Simulation summary

a-SiO2 slab with 4.1 surface OH per nm², bis(ethylcyclopentadienyl)ruthenium adsorbed on a full inhibitor layer of 1,3-dimethylimidazol-2-ylidene (bound by IMe + H* → C5H9N2*; 0.7 per nm²), cell footprint 1.45 nm²
functional: transition-state theory on rev-vdW-DF2//r2SCAN+rVV10
remark: not checked against measurements; one patch of a glass that a learned potential made; the slab has a lower form; with estimated vibrations
Arrhenius activation energy E_a,des for desorption of the intact molecule, T = 250 °C: 0.88 eV
lg(k_des/s⁻¹), molecular desorption, T = 150 °C: 7.7
lg(k_des/s⁻¹), molecular desorption, T = 250 °C: 9.7
lg(k_des/s⁻¹), molecular desorption, T = 350 °C: 11.1